Calculated properties

MgRuPtSn (Pmmm); HSE06 hybrid DFT; magnitude of the largest Ru magnetic moment within atomic spheres 0.20 μB
tetragonal intermetallic Y₃Ru₂Sn (P4/mmm); r2SCAN meta-GGA; hyperbolic spectral bandwidth Δ(ħω) 0.00 eV; mean imaginary dielectric constant ε₂ due to interband transitions at wavelengths of 800 to 2500 nm 28
cubic barium scandium oxide BaScO₃ (Pm3̄m); r2SCAN meta-GGA; electronic DOS at the Fermi energy 0.69 per eV per atom
hexagonal strontium calcium arsenide SrCaAs₂ (P6̄2m); r²SCAN+rVV10; average QTAIM charge of Sr 1.39 e; average QTAIM charge of Ca 1.44 e; average QTAIM charge of As -1.41 e